First-principles data

## AlB2-type HfB2
r²SCAN results
ρλ along the c-axis: 23.19 10⁻¹⁶ Ω m²